[r²SCAN] amorphous ternary oxide containing indium and zinc in a mole ratio of 1 to 5, O atom (bonded to 1 In and 3 Zn; 3.76 Å from the defect) at an O vacancy (charge 0; the missing O was bonded to 1 In and 3 Zn; nearest metals Zn at 1.7 Å, Zn at 1.9 Å, Zn at 2.0 Å, In at 2.6 Å and Zn at 3.1 Å) (remark: not checked against measurements; a learned potential made the glass; it may ionize in a larger cell; with the core hole its sign may differ): initial-state O 1s binding-energy shift (relative to its element's mean in the defect-free film) = -0.43 eV, initial-state O 1s binding-energy shift (relative to the same atom without the defect) = -0.12 eV
[r²SCAN] amorphous multicomponent oxide with In, Ga and Zn cations in a mole ratio of 1:3:6, O atom (bonded to 4 Zn; 3.59 Å from the defect) at an O vacancy holding one H (charge +1; as H on metal; the missing O was bonded to 1 Ga and 3 Zn; nearest metals Zn at 1.7 Å, Zn at 2.1 Å, Ga at 2.7 Å, Zn at 2.7 Å and Ga at 3.5 Å) (remark: not checked against measurements; a learned potential made the glass; without the cell's charged background, about 0.2 eV higher per unit of positive charge; with the core hole its sign may differ): initial-state O 1s binding-energy shift (relative to its element's mean in the defect-free film) = 0.18 eV, initial-state O 1s binding-energy shift (relative to the same atom without the defect) = -0.04 eV
[r²SCAN] amorphous ternary oxide containing indium and zinc in a mole ratio of 2 to 1, O atom (bonded to 3 In; 3.44 Å from the defect) at an O vacancy (charge 0; the missing O was bonded to 3 In; nearest metals In at 1.7 Å, In at 2.1 Å, In at 3.4 Å, In at 3.6 Å and In at 3.8 Å) (remark: not checked against measurements; a learned potential made the glass; it may ionize in a larger cell; with the core hole its sign may differ): initial-state O 1s binding-energy shift (relative to its element's mean in the defect-free film) = -0.46 eV, initial-state O 1s binding-energy shift (relative to the same atom without the defect) = -0.16 eV
[r²SCAN] amorphous In-Ga-Zn oxide (In:Ga:Zn = 5:1:6), O atom (bonded to 2 In and 1 Zn; to 2 In and 2 Zn without the defect; 2.98 Å from the defect) at an O vacancy holding one H (charge +1; as H on metal; the missing O was bonded to 1 In and 2 Zn; nearest metals Zn at 1.9 Å, Zn at 2.0 Å, In at 2.3 Å, Zn at 2.8 Å and Zn at 3.1 Å) (remark: not checked against measurements; a learned potential made the glass; includes a lasting rearrangement of the glass; without the cell's charged background, about 0.2 eV higher per unit of positive charge; with the core hole its sign may differ): initial-state O 1s binding-energy shift (relative to its element's mean in the defect-free film) = -0.31 eV, initial-state O 1s binding-energy shift (relative to the same atom without the defect) = -0.11 eV
[r²SCAN] a-In2O3, O atom (bonded to 3 In; 3.15 Å from the defect) at an O vacancy with one H 2.5 Å away (charge -1; as H on metal; the missing O was bonded to 3 In; the metals nearest to the vacant site are In at 1.7 Å, In at 2.0 Å, In at 2.5 Å, In at 3.3 Å and In at 4.0 Å) (remark: not checked against measurements; a learned potential made the glass; it may ionize in a larger cell; metals trap two of the electrons, and in HSE06 such forms are almost never as stable as charge +1; without the cell's charged background, about 0.2 eV higher per unit of positive charge; with the core hole its sign may differ): initial-state O 1s binding-energy shift (relative to its element's mean in the defect-free film) = -0.01 eV, initial-state O 1s binding-energy shift (relative to the same atom without the defect) = 0.09 eV
[r²SCAN] amorphous multicomponent oxide with In, Ga and Zn cations in a mole ratio of 10:1:1, O atom (bonded to 3 In and 1 Ga; 3.11 Å from the defect) at interstitial H (charge -1; as a hydroxyl; nearest metals In at 2.5 Å, In at 2.6 Å, In at 2.7 Å, In at 2.7 Å and In at 3.0 Å) (remark: not checked against measurements; a learned potential made the glass; it may ionize in a larger cell; metals trap two of the electrons, and in HSE06 such forms are almost never as stable as charge +1; includes a lasting rearrangement of the glass; without the cell's charged background, about 0.2 eV higher per unit of positive charge; with the core hole its sign may differ): initial-state O 1s binding-energy shift (relative to its element's mean in the defect-free film) = 0.47 eV, initial-state O 1s binding-energy shift (relative to the same atom without the defect) = -0.06 eV
[r²SCAN] amorphous multicomponent oxide with In, Ga and Zn cations in a mole ratio of 3:2:1, O atom (bonded to 3 In and 1 Ga; 3.45 Å from the defect) at an O vacancy (charge +2; the missing O was bonded to 1 In, 2 Ga and 1 Zn; nearest metals Zn at 2.4 Å, Ga at 2.5 Å, In at 2.8 Å, Ga at 2.9 Å and Ga at 3.5 Å) (remark: not checked against measurements; a learned potential made the glass; without the cell's charged background, about 0.2 eV higher per unit of positive charge; with the core hole its sign may differ): initial-state O 1s binding-energy shift (relative to its element's mean in the defect-free film) = 0.18 eV, initial-state O 1s binding-energy shift (relative to the same atom without the defect) = -0.03 eV
[r²SCAN] amorphous ternary oxide containing indium and gallium in a mole ratio of 2 to 1, O atom (neighbours In at 2.05 Å (which has 5 O), In at 2.13 Å (6 O), In at 2.17 Å (6 O)), pristine structure from quench run 6 (remark: not checked against measurements; a learned potential made the glass): initial-state O 1s binding-energy shift (relative to its element's mean in the defect-free film) = -0.14 eV
[r²SCAN] a-Ga2O3, O atom (bonded to 2 Ga; to 3 Ga without the defect; 3.41 Å from the defect) at an O vacancy (charge 0; the missing O was bonded to 4 Ga; nearest metals Ga at 1.2 Å, Ga at 1.7 Å, Ga at 2.2 Å, Ga at 2.5 Å and Ga at 3.5 Å) (remark: not checked against measurements; a learned potential made the glass; with the core hole its sign may differ): initial-state O 1s binding-energy shift (relative to its element's mean in the defect-free film) = -0.36 eV, initial-state O 1s binding-energy shift (relative to the same atom without the defect) = -0.05 eV
[r²SCAN] amorphous In-Ga oxide (In:Ga = 1:2), O atom (bonded to 1 In and 2 Ga; 3.66 Å from the defect) at interstitial H (charge +1; as a hydroxyl; nearest metals Ga at 2.3 Å, In at 2.6 Å, In at 2.6 Å, Ga at 2.7 Å and Ga at 2.7 Å) (remark: not checked against measurements; a learned potential made the glass; without the cell's charged background, about 0.2 eV higher per unit of positive charge; with the core hole its sign may differ): initial-state O 1s binding-energy shift (relative to its element's mean in the defect-free film) = 0.14 eV, initial-state O 1s binding-energy shift (relative to the same atom without the defect) = -0.01 eV
[r²SCAN] amorphous ternary oxide containing indium and zinc in a mole ratio of 1 to 2, O atom (bonded to 2 In and 2 Zn; 2.29 Å from the defect) at an O vacancy holding one H (charge +1; as H on metal; the missing O was bonded to 5 Zn; nearest metals Zn at 1.9 Å, Zn at 2.0 Å, Zn at 2.1 Å, Zn at 2.4 Å and Zn at 2.5 Å) (remark: not checked against measurements; a learned potential made the glass; without the cell's charged background, about 0.2 eV higher per unit of positive charge; with the core hole its sign may differ): initial-state O 1s binding-energy shift (relative to its element's mean in the defect-free film) = 0.22 eV, initial-state O 1s binding-energy shift (relative to the same atom without the defect) = 0.34 eV
[r²SCAN] amorphous In-Ga-Zn oxide (In:Ga:Zn = 3:1:1), O atom (bonded to 2 In and 1 Ga; to 3 In and 1 Ga without the defect; 3.05 Å from the defect) at an O vacancy (charge +2; the missing O was bonded to 1 In and 2 Ga; nearest metals Ga at 2.1 Å, Ga at 2.2 Å, In at 2.8 Å, In at 3.4 Å and In at 3.5 Å) (remark: not checked against measurements; a learned potential made the glass; without the cell's charged background, about 0.2 eV higher per unit of positive charge; with the core hole its sign may differ): initial-state O 1s binding-energy shift (relative to its element's mean in the defect-free film) = 0.04 eV, initial-state O 1s binding-energy shift (relative to the same atom without the defect) = 0.30 eV
[r²SCAN] amorphous In-Ga oxide (In:Ga = 1:5), O atom (bonded to 1 In and 2 Ga; 3.91 Å from the defect) at interstitial H (charge -1; as a hydroxyl; nearest metals Ga at 2.2 Å, Ga at 2.3 Å, In at 2.7 Å, Ga at 3.3 Å and Ga at 3.6 Å) (remark: not checked against measurements; a learned potential made the glass; the structure isn't a minimum in HSE06; it may ionize in a larger cell; metals trap two of the electrons, and in HSE06 such forms are almost never as stable as charge +1; without the cell's charged background, about 0.2 eV higher per unit of positive charge; with the core hole its sign may differ): initial-state O 1s binding-energy shift (relative to its element's mean in the defect-free film) = 0.07 eV, initial-state O 1s binding-energy shift (relative to the same atom without the defect) = -0.12 eV
[r²SCAN] amorphous ternary oxide containing indium and gallium in a mole ratio of 1 to 1, O atom (bonded to 3 In and 1 Ga; to 3 In without the defect; 2.85 Å from the defect) at interstitial H (charge +1; as a hydroxyl; nearest metals Ga at 2.5 Å, In at 2.6 Å, Ga at 2.6 Å, Ga at 2.7 Å and In at 2.8 Å) (remark: not checked against measurements; a learned potential made the glass; includes a lasting rearrangement of the glass; without the cell's charged background, about 0.2 eV higher per unit of positive charge; with the core hole its sign may differ): initial-state O 1s binding-energy shift (relative to its element's mean in the defect-free film) = 0.40 eV, initial-state O 1s binding-energy shift (relative to the same atom without the defect) = 0.93 eV
[r²SCAN] amorphous ternary oxide containing gallium and zinc in a mole ratio of 1 to 2, O atom (bonded to 3 Zn; 3.71 Å from the defect) at interstitial H (charge +1; as a hydroxyl; nearest metals Zn at 2.4 Å, Zn at 2.5 Å, Zn at 2.6 Å, Zn at 3.2 Å and Zn at 3.2 Å) (remark: not checked against measurements; a learned potential made the glass; without the cell's charged background, about 0.2 eV higher per unit of positive charge; with the core hole its sign may differ): initial-state O 1s binding-energy shift (relative to its element's mean in the defect-free film) = -0.70 eV, initial-state O 1s binding-energy shift (relative to the same atom without the defect) = 0.08 eV
[r²SCAN] amorphous InGaZnO4 of low density (4.75 g/cm³), O atom (bonded to 2 In and 1 Zn; to 2 In and 2 Zn without the defect; 2.72 Å from the defect) at an O vacancy holding one H (charge -1; as H on metal; the missing O was bonded to 3 In; nearest metals In at 1.7 Å, In at 1.7 Å, In at 2.2 Å, Zn at 3.1 Å and Zn at 3.3 Å) (remark: not checked against measurements; a learned potential made the glass; it may ionize in a larger cell; metals trap two of the electrons, and in HSE06 such forms are almost never as stable as charge +1; without the cell's charged background, about 0.2 eV higher per unit of positive charge; with the core hole its sign may differ): initial-state O 1s binding-energy shift (relative to its element's mean in the defect-free film) = -0.79 eV, initial-state O 1s binding-energy shift (relative to the same atom without the defect) = -0.48 eV
[r²SCAN] amorphous multicomponent oxide with In, Ga and Zn cations in a mole ratio of 1:4:1, O atom (bonded to 3 Ga; 3.71 Å from the defect) at an O vacancy (charge +2; the missing O was bonded to 3 In and 1 Ga; nearest metals In at 2.4 Å, In at 2.5 Å, In at 2.5 Å, Ga at 2.5 Å and Ga at 3.2 Å) (remark: not checked against measurements; a learned potential made the glass; includes a lasting rearrangement of the glass; without the cell's charged background, about 0.2 eV higher per unit of positive charge; with the core hole its sign may differ): initial-state O 1s binding-energy shift (relative to its element's mean in the defect-free film) = -0.28 eV, initial-state O 1s binding-energy shift (relative to the same atom without the defect) = -0.37 eV
[r²SCAN] amorphous multicomponent oxide with In, Ga and Zn cations in a mole ratio of 2:1:2, O atom (bonded to 2 In and 1 Zn; to 2 In, 1 Ga and 1 Zn without the defect; 3.42 Å from the defect) at interstitial H (charge -1; as a hydroxyl; nearest metals In at 2.6 Å, In at 2.7 Å, Ga at 2.7 Å, In at 2.8 Å and In at 3.0 Å) (remark: not checked against measurements; a learned potential made the glass; it may ionize in a larger cell; metals trap two of the electrons, and in HSE06 such forms are almost never as stable as charge +1; includes a lasting rearrangement of the glass; without the cell's charged background, about 0.2 eV higher per unit of positive charge; with the core hole its sign may differ): initial-state O 1s binding-energy shift (relative to its element's mean in the defect-free film) = -0.39 eV, initial-state O 1s binding-energy shift (relative to the same atom without the defect) = -0.23 eV
[r²SCAN] amorphous ternary oxide containing gallium and zinc in a mole ratio of 5 to 1, O atom (bonded to 3 Ga; 3.93 Å from the defect) at interstitial H (charge +1; as a hydroxyl; nearest metals Ga at 2.3 Å, Ga at 2.3 Å, Ga at 2.5 Å, Ga at 3.3 Å and Ga at 3.3 Å) (remark: not checked against measurements; a learned potential made the glass; without the cell's charged background, about 0.2 eV higher per unit of positive charge; with the core hole its sign may differ): initial-state O 1s binding-energy shift (relative to its element's mean in the defect-free film) = 0.01 eV, initial-state O 1s binding-energy shift (relative to the same atom without the defect) = 0.07 eV
[r²SCAN] amorphous multicomponent oxide with In, Ga and Zn cations in a mole ratio of 2:1:3, O atom (bonded to 1 In, 1 Ga and 2 Zn; 3.95 Å from the defect) at an O vacancy (charge +2; the missing O was bonded to 3 In and 1 Zn; nearest metals In at 2.1 Å, In at 2.4 Å, In at 2.7 Å, Zn at 2.8 Å and Zn at 3.4 Å) (remark: not checked against measurements; a learned potential made the glass; includes a lasting rearrangement of the glass; without the cell's charged background, about 0.2 eV higher per unit of positive charge; with the core hole its sign may differ): initial-state O 1s binding-energy shift (relative to its element's mean in the defect-free film) = 0.34 eV, initial-state O 1s binding-energy shift (relative to the same atom without the defect) = 0.10 eV
[r²SCAN] amorphous multicomponent oxide with In, Ga and Zn cations in a mole ratio of 4:2:3, O atom (neighbours In at 2.00 Å (which has 5 O), In at 2.04 Å (5 O), In at 2.10 Å (5 O); 2.44 Å from the defect) at an O vacancy holding two H (charge 0; as two H on metals; the missing O was bonded to 1 In, 1 Ga and 2 Zn; nearest metals Ga at 1.6 Å, Zn at 1.9 Å, In at 2.5 Å, Zn at 2.7 Å and Zn at 3.4 Å) (remark: not checked against measurements; a learned potential made the glass; with the core hole its sign may differ): initial-state O 1s binding-energy shift (relative to its element's mean in the defect-free film) = -0.53 eV, initial-state O 1s binding-energy shift (relative to the same atom without the defect) = -0.86 eV
[r²SCAN] amorphous multicomponent oxide with In, Ga and Zn cations in a mole ratio of 1:1:2, O atom (bonded to 1 In, 1 Ga and 1 Zn; 2.88 Å from the defect) at two interstitial H from a split H2 (charge 0; as one H on metal and a hydroxyl; the metals nearest to either H are Zn at 1.6 Å, Zn at 2.5 Å, In at 2.6 Å, In at 2.6 Å and In at 2.8 Å) (remark: not checked against measurements; a learned potential made the glass; with the core hole its sign may differ): initial-state O 1s binding-energy shift (relative to its element's mean in the defect-free film) = -0.16 eV, initial-state O 1s binding-energy shift (relative to the same atom without the defect) = -0.28 eV
[r²SCAN] amorphous In-Ga-Zn oxide (In:Ga:Zn = 4:1:1), O atom (bonded to 2 In and 2 Ga; 2.82 Å from the defect) at interstitial H (charge -1; as H on metal; nearest metals Zn at 1.8 Å, In at 1.8 Å, Zn at 3.2 Å, Ga at 3.4 Å and Ga at 3.7 Å) (remark: not checked against measurements; a learned potential made the glass; usually not the lowest form at this charge; includes a lasting rearrangement of the glass; without the cell's charged background, about 0.2 eV higher per unit of positive charge; with the core hole its sign may differ): initial-state O 1s binding-energy shift (relative to its element's mean in the defect-free film) = -0.09 eV, initial-state O 1s binding-energy shift (relative to the same atom without the defect) = 0.07 eV
[r²SCAN] amorphous ternary oxide containing indium and zinc in a mole ratio of 5 to 1, O atom (bonded to 4 In; to 3 In without the defect; 3.66 Å from the defect) at interstitial H (charge -1; as a hydroxyl; nearest metals In at 2.4 Å, In at 2.7 Å, In at 2.8 Å, In at 2.8 Å and Zn at 3.2 Å) (remark: not checked against measurements; a learned potential made the glass; it may ionize in a larger cell; metals trap two of the electrons, and in HSE06 such forms are almost never as stable as charge +1; includes a lasting rearrangement of the glass; without the cell's charged background, about 0.2 eV higher per unit of positive charge; with the core hole its sign may differ): initial-state O 1s binding-energy shift (relative to its element's mean in the defect-free film) = 0.45 eV, initial-state O 1s binding-energy shift (relative to the same atom without the defect) = 0.42 eV
[r²SCAN] amorphous ternary oxide containing gallium and zinc in a mole ratio of 2 to 1, O atom (bonded to 2 Ga and 1 Zn; 3.64 Å from the defect) at an O vacancy holding one H (charge +1; as H on metal; the missing O was bonded to 2 Ga and 1 Zn; nearest metals Ga at 1.7 Å, Zn at 2.0 Å, Ga at 2.5 Å, Zn at 2.9 Å and Ga at 3.1 Å) (remark: not checked against measurements; a learned potential made the glass; includes a lasting rearrangement of the glass; without the cell's charged background, about 0.2 eV higher per unit of positive charge; with the core hole its sign may differ): initial-state O 1s binding-energy shift (relative to its element's mean in the defect-free film) = 0.22 eV, initial-state O 1s binding-energy shift (relative to the same atom without the defect) = -0.29 eV
[r²SCAN] amorphous multicomponent oxide with In, Ga and Zn cations in a mole ratio of 1:2:1, O atom (bonded to 3 Ga; 2.76 Å from the defect) at an O vacancy holding one H (charge +1; as H on metal; the missing O was bonded to 2 Ga and 1 Zn; nearest metals Ga at 1.6 Å, Zn at 2.6 Å, Ga at 2.7 Å, Ga at 2.9 Å and Ga at 3.1 Å) (remark: not checked against measurements; a learned potential made the glass; without the cell's charged background, about 0.2 eV higher per unit of positive charge; with the core hole its sign may differ): initial-state O 1s binding-energy shift (relative to its element's mean in the defect-free film) = 0.42 eV, initial-state O 1s binding-energy shift (relative to the same atom without the defect) = 0.14 eV
[r²SCAN] amorphous Ga-Zn oxide (Ga:Zn = 1:1), O atom (bonded to 3 Ga and 1 Zn; 3.78 Å from the defect) at interstitial H (charge -1; as a hydroxyl; nearest metals Zn at 2.2 Å, Zn at 2.3 Å, Ga at 2.4 Å, Ga at 2.5 Å and Zn at 2.6 Å) (remark: not checked against measurements; a learned potential made the glass; metals trap two of the electrons; includes a lasting rearrangement of the glass; without the cell's charged background, about 0.2 eV higher per unit of positive charge; with the core hole its sign may differ): initial-state O 1s binding-energy shift (relative to its element's mean in the defect-free film) = 0.87 eV, initial-state O 1s binding-energy shift (relative to the same atom without the defect) = -0.19 eV
[r²SCAN] amorphous ternary oxide containing indium and zinc in a mole ratio of 1 to 1, O atom (bonded to 3 In and 1 Zn; 3.92 Å from the defect) at interstitial H (charge +1; as a hydroxyl; nearest metals In at 2.4 Å, Zn at 2.4 Å, In at 2.7 Å, Zn at 2.7 Å and In at 2.7 Å) (remark: not checked against measurements; a learned potential made the glass; without the cell's charged background, about 0.2 eV higher per unit of positive charge; with the core hole its sign may differ): initial-state O 1s binding-energy shift (relative to its element's mean in the defect-free film) = 0.57 eV, initial-state O 1s binding-energy shift (relative to the same atom without the defect) = 0.12 eV
[r²SCAN] amorphous In-Ga-Zn oxide (In:Ga:Zn = 1:1:4), O atom (neighbours Zn at 1.97 Å (which has 3 O), Zn at 1.99 Å (4 O), In at 2.12 Å (6 O), Zn at 2.15 Å (4 O); H at 2.24 Å; 2.04 Å from the defect) at an O vacancy with one H 4.2 Å away (charge -1; as H on metal; the missing O was bonded to 4 Zn; the metals nearest to the vacant site are Zn at 1.5 Å, Zn at 1.7 Å, In at 2.1 Å, Zn at 2.7 Å and Zn at 3.3 Å) (remark: not checked against measurements; a learned potential made the glass; it may ionize in a larger cell; metals trap two of the electrons, and in HSE06 such forms are almost never as stable as charge +1; without the cell's charged background, about 0.2 eV higher per unit of positive charge; with the core hole its sign may differ): initial-state O 1s binding-energy shift (relative to its element's mean in the defect-free film) = -0.45 eV, initial-state O 1s binding-energy shift (relative to the same atom without the defect) = -0.74 eV
[r²SCAN] amorphous ternary oxide containing indium and zinc in a mole ratio of 1 to 3, O atom (bonded to 2 In and 2 Zn; 2.63 Å from the defect) at an O vacancy (charge +2; the missing O was bonded to 1 In and 3 Zn; nearest metals Zn at 2.4 Å, In at 2.4 Å, Zn at 2.5 Å, Zn at 2.7 Å and Zn at 2.9 Å) (remark: not checked against measurements; a learned potential made the glass; without the cell's charged background, about 0.2 eV higher per unit of positive charge; with the core hole its sign may differ): initial-state O 1s binding-energy shift (relative to its element's mean in the defect-free film) = 0.40 eV, initial-state O 1s binding-energy shift (relative to the same atom without the defect) = 0.56 eV